With r2SCAN+rVV10, we obtain for C₇H₉FO₂ in C2/c, No. 15 a formation energy relative to the convex hull of 242 meV atom⁻¹, a cohesive energy per atom of 4.65 eV per atom and a theoretical density of 1.44 g/cm3. With r2SCAN+rVV10, we obtain for C₁₈H₆Br₂Cl₆N in P-1, No. 2 a shortest C–H distance of 1.08 angstrom, a shortest C–N distance of 1.33 angstrom, a distance between nearest carbon atoms of 1.38 angstrom, a shortest C–Cl distance of 1.72 angstrom and a shortest C–Br distance of 1.89 angstrom. With r2SCAN shifted to the HSE06 gap, we obtain for Zr₂ON₂ in P1, No. 1 an energy at which direct absorption first reaches 1 per micrometre of 3.34 eV, a calculated onset–gap separation (E_onset − E_gap) of 0.54 eV, an energy at which direct absorption first reaches 10 per micrometre of 3.91 eV, an optical absorption coefficient for vertical transitions at a wavelength of 589 nm of 0.00 per μm and an ideal solar cell efficiency for a 0.5 μm thick absorber with direct absorption only of 2.7 %. Calculations on BaNi₂F₆ in P-31m, No. 162 with r2SCAN+U yield a C11 of 107 GPa, a C12 of 60.7 GPa, a C13 of 56.1 GPa, a C33 of 91.8 GPa, a C44 of 33.3 GPa and a C15 of 13.5 GPa. With r2SCAN, we obtain for Ag₄Zn₁₅Al in P4/mmm, No. 123 a 4d-projected electron count per Ag site in the occupied bands of 9.8, an EF-referenced center of mass of the occupied Ag 4d partial DOS of -5.78 eV, a 3d-projected electron count per Zn site in the occupied bands of 10, an EF-referenced center of mass of the occupied Zn 3d partial DOS of -8.02 eV, a 3p-projected electron count per Al site in the occupied bands of 3.4 and an EF-referenced center of mass of the occupied Al 3p partial DOS of -4.31 eV. With r2SCAN, we obtain for Y₄CuC₂S in P-6m2, No. 187 an EF-referenced center of mass of the occupied S 3p partial DOS of -4.02 eV. With r2SCAN + spin-orbit coupling, we obtain for Ca₄Nb₂O₉ in P1, No. 1 a valence-band spin splitting Δv of 0.00 meV and a conduction band spin-splitting energy of 0.00 meV. Calculations on LaPt₂Zn₂ in I4/mmm, No. 139 with r2SCAN yield a calculated bandgap of 0.0 eV.